Simulation summary

DFT-PBEsol gives Al4Si2SeS in I-42m a volume of 22.4 Å³/atom.

MACE-MPA-0 (machine-learned potential) gives MgTiAg4 in Cmmm a volume of 17.9 Å³/atom.

PET-OMat-S (machine-learned potential) gives FePdPtAu5 in Pmm2 (remark: not the ground state) a formation energy of 0.03 eV/atom.

PET-OMat-S (machine-learned potential) predicts that LiAgTlAlS4 in I-4 has a lowest optical phonon at the zone centre (negative if imaginary) of 46.81 cm⁻¹.

HISS gives Fe5CoPd2Ni2 in P4/mmm ((001) plane strained biaxially by -2%) a density of states within about 0.2 eV of the Fermi level of 0.381 states/eV per atom, a spin polarisation near the Fermi level of -51.85 % and a largest spin moment on one atom of 3.369 μB.

PET-MAD-S 1.6+D3(BJ) (machine-learned potential) predicts that LiC2N3 in Cmcm has a shear modulus (Hill average) of 19.95 GPa, a Young's modulus (Hill average) of 50.11 GPa and a Poisson's ratio (Hill average) of 0.256.

DFT (LDA) predicts that Cd2Sn2Se3Te in P4mm (remark: doubtful: it includes the strain energy of another functional's geometry) has a formation energy of -0.36 eV/atom.

DFT-PBEsol gives YPdSb2 in P4/nmm a density of 8.060 g/cm³, a mean distance to the nearest neighbour of 2.915 Å, a lattice constant a of 4.382 Å, a lattice constant c of 9.417 Å and a mean distance from the Y site to its 12 nearest neighbours of 3.207 Å.

DFT-r2SCAN gives Mg4CdHgBe2Se8 in Pm a mean electron effective mass of 0.19 m_e.

DFT-r2SCAN gives TiNb3C4 in Pmm2 (on the lattice of TiNb3B4) a computed band gap of 0.00 eV.

DFT-r2SCAN gives NaLiAgF6 in P-31c a formation energy of -1.94 eV/atom.

PET-OMat-S (machine-learned potential) predicts that InGaSb2 in P4/mmm (under uniaxial strain of +2% in the [110] direction) has a volume of 27.1 Å³/atom.

PET-OMat-S (machine-learned potential) gives LaY2Co2B2P3 in I4/mmm (remark: without LO-TO splitting) a highest zone-center phonon frequency of 632 cm-1.

LAK predicts that La2ScTe in R-3m (remark: doubtful: it includes the strain energy of another functional's geometry) has a formation energy of -0.62 eV/atom.

DFT (LDA) predicts that CsZnP in P-6m2 has a hole mass (harmonic mean over directions) of 0.244 m_e, a shear modulus (Hill average) of 27.22 GPa, a Young's modulus (Hill average) of 67.59 GPa, an elastic constant C11 of 108.6 GPa and an elastic constant C12 of 35.11 GPa.

DFT-r2SCAN predicts that Na2MnSnSe4 in I-4 has a net magnetic moment of 0.00 μB/atom.